According to HSE06 on r²SCAN geometries, an O atom (bonded to 1 In, 1 Ga and 2 Zn; 3.43 Å from the defect) at interstitial H (charge +1; as a hydroxyl; nearest metals Zn at 2.4 Å, Zn at 2.4 Å, Zn at 2.5 Å, Ga at 2.6 Å and Zn at 2.6 Å) in amorphous In-Ga-Zn oxide (In:Ga:Zn = 1:3:6) (remark: such values missed their lab check; a learned potential made the glass) has a C_Q(¹⁷O) of 2.67 MHz.
At the HSE06 on r²SCAN geometries level, an O atom (bonded to 3 In; 3.37 Å from the defect) at an O vacancy (charge 0; the missing O was bonded to 3 In; nearest metals In at 1.5 Å, In at 1.9 Å, In at 2.7 Å, In at 2.8 Å and Zn at 2.9 Å) in amorphous In-Zn-O with In:Zn = 5:1 (remark: such values missed their lab check; a learned potential made the glass) shows a C_Q(¹⁷O) of 5.21 MHz.
At the DFT (r2SCAN) level, an O atom (bonded to 1 Ga and 2 Zn; 2.21 Å from the defect) at an O vacancy holding two H (charge +2; as one H on metal and a hydroxyl; the missing O was bonded to 2 Ga and 1 Zn; nearest metals Ga at 1.7 Å, Zn at 2.0 Å, Ga at 2.9 Å, Zn at 3.0 Å and Ga at 3.3 Å) in amorphous Ga-Zn oxide (Ga:Zn = 1:5) (remark: such values missed their lab check; a learned potential made the glass; the sign means little, as η is near 1) shows a C_Q(¹⁷O) of -4.25 MHz and an EFG asymmetry parameter η of 0.98.
According to LAK on r²SCAN geometries, an O atom (bonded to 2 In and 2 Zn at 1.99 to 2.17 Å) in amorphous In-Zn-O with In:Zn = 1:5 (defect-free quenched configuration #4) (remark: such values missed their lab check; a learned potential made the glass) has a C_Q(¹⁷O) of 2.79 MHz.
At the HSE06 on r²SCAN geometries level, an O atom (bonded to 1 In, 1 Ga and 1 Zn; 3.11 Å from the defect) at an O vacancy holding one H (charge +1; as H on metal; the missing O was bonded to 1 In, 1 Ga and 2 Zn; nearest metals Zn at 1.9 Å, Zn at 1.9 Å, In at 2.2 Å, Ga at 2.5 Å and Ga at 3.6 Å) in amorphous mixed oxide of indium, gallium and zinc in the atomic proportions 1:4:1 (remark: such values missed their lab check; a learned potential made the glass) shows a C_Q(¹⁷O) of 5.11 MHz.
According to LAK on r²SCAN geometries, an O atom (bonded to 1 In and 2 Zn; 2.08 Å from the defect) at an O vacancy (charge 0; the missing O was bonded to 2 In and 1 Zn; nearest metals In at 1.5 Å, In at 1.9 Å, Zn at 2.1 Å, Zn at 3.6 Å and In at 3.6 Å) in amorphous In-Zn-O with In:Zn = 2:1 (remark: such values missed their lab check; a learned potential made the glass; includes a lasting rearrangement of the glass) has a C_Q(¹⁷O) of 4.32 MHz.
According to DFT (r2SCAN), an O atom (bonded to 2 In and 1 Ga; 3.90 Å from the defect) at an O vacancy holding one H (charge -1; as H on metal; the missing O was bonded to 2 In and 2 Ga; nearest metals Ga at 2.3 Å, In at 2.3 Å, Ga at 2.5 Å, In at 2.7 Å and Ga at 2.8 Å) in amorphous In-Ga-O with In:Ga = 1:1 (remark: such values missed their lab check; a learned potential made the glass; it may ionize in a larger cell; metals trap two of the electrons, and in HSE06 such forms are almost never as stable as charge +1) has a C_Q(¹⁷O) of 6.15 MHz and an EFG asymmetry parameter η of 0.19.
According to DFT (r2SCAN), an O atom (bonded to 3 Ga; 2.70 Å from the defect) at an O vacancy holding one H (charge +1; as H on metal; the missing O was bonded to 2 Ga and 1 Zn; nearest metals Ga at 2.0 Å, Ga at 2.0 Å, Zn at 2.6 Å, Ga at 3.1 Å and Ga at 3.3 Å) in amorphous Ga-Zn-O with Ga:Zn = 5:1 (remark: such values missed their lab check; a learned potential made the glass) has a C_Q(¹⁷O) of 4.78 MHz and an EFG asymmetry parameter η of 0.68.
According to DFT (r2SCAN), an O atom (bonded to 1 In and 2 Ga; 2.76 Å from the defect) at an O vacancy holding one H (charge -1; as H on metal; the missing O was bonded to 1 In and 2 Ga; nearest metals In at 1.7 Å, Ga at 1.9 Å, Ga at 2.4 Å, In at 3.2 Å and Ga at 3.4 Å) in amorphous In-Ga oxide (In:Ga = 2:1) (remark: such values missed their lab check; a learned potential made the glass; it may ionize in a larger cell; metals trap two of the electrons, and in HSE06 such forms are almost never as stable as charge +1) has a C_Q(¹⁷O) of 5.36 MHz and an EFG asymmetry parameter η of 0.55.
According to LAK on r²SCAN geometries, an O atom (bonded to 3 In and 1 Zn; 3.16 Å from the defect) at interstitial H (charge -1; as H on metal; nearest metals In at 1.8 Å, Zn at 2.1 Å, Ga at 2.7 Å, Zn at 3.1 Å and Ga at 3.5 Å) in amorphous mixed oxide of indium, gallium and zinc in the atomic proportions 3:2:1 (remark: such values missed their lab check; a learned potential made the glass; usually not the lowest form at this charge) has a C_Q(¹⁷O) of 2.11 MHz.
According to LAK on r²SCAN geometries, an O atom (bonded to 2 In, 1 Ga and 1 Zn at 1.88 to 2.53 Å) in amorphous mixed oxide of indium, gallium and zinc in the atomic proportions 3:1:1 (defect-free quenched configuration #6) (remark: such values missed their lab check; a learned potential made the glass; the sign means little, as η is near 1) has a C_Q(¹⁷O) of 2.65 MHz.
At the LAK on r²SCAN geometries level, an O atom (bonded to 2 Ga and 1 Zn; 3.83 Å from the defect) at interstitial H (charge +1; as a hydroxyl; nearest metals Ga at 2.4 Å, Zn at 2.5 Å, Zn at 2.5 Å, Zn at 2.7 Å and Zn at 2.7 Å) in amorphous Ga-Zn-O with Ga:Zn = 1:2 (remark: such values missed their lab check; a learned potential made the glass; includes a lasting rearrangement of the glass) shows a C_Q(¹⁷O) of 4.67 MHz.
At the r²SCAN with semicore states level, an O atom (bonded to 1 In and 3 Ga at 1.95 to 2.19 Å) in amorphous In-Ga-O with In:Ga = 1:2 (defect-free quenched configuration #3) (remark: such values missed their lab check; a learned potential made the glass) shows a C_Q(¹⁷O) of 2.68 MHz.
According to DFT (r2SCAN), an O atom (bonded to 3 Ga; 2.82 Å from the defect) at an O vacancy (charge 0; the missing O was bonded to 3 Ga; nearest metals Ga at 1.4 Å, Ga at 1.7 Å, Ga at 2.8 Å, Ga at 3.1 Å and Ga at 3.3 Å) in amorphous In-Ga-O with In:Ga = 1:5 (remark: such values missed their lab check; a learned potential made the glass; includes a lasting rearrangement of the glass) has a C_Q(¹⁷O) of 4.85 MHz and an EFG asymmetry parameter η of 0.23.
According to DFT (r2SCAN), an O atom (bonded to 3 In; 3.13 Å from the defect) at an O vacancy with one H 3.3 Å away (charge -1; as H on metal; the missing O was bonded to 2 Ga and 1 Zn; the metals nearest to the vacant site are Ga at 1.6 Å, In at 2.0 Å, Ga at 2.2 Å, Zn at 3.3 Å and In at 3.7 Å) in amorphous mixed oxide of indium, gallium and zinc in the atomic proportions 10:1:1 (remark: such values missed their lab check; a learned potential made the glass; it may ionize in a larger cell; metals trap two of the electrons, and in HSE06 such forms are almost never as stable as charge +1; includes a lasting rearrangement of the glass) has a C_Q(¹⁷O) of 5.19 MHz and an EFG asymmetry parameter η of 0.12.
At the HSE06 on r²SCAN geometries level, an O atom (bonded to 2 In and 1 Ga; 2.54 Å from the defect) at interstitial H (charge +1; as a hydroxyl; nearest metals In at 2.6 Å, Ga at 2.6 Å, Ga at 2.7 Å, In at 2.9 Å and In at 2.9 Å) in amorphous In-Ga-O with In:Ga = 3:1 (remark: such values missed their lab check; a learned potential made the glass) shows a C_Q(¹⁷O) of 3.84 MHz.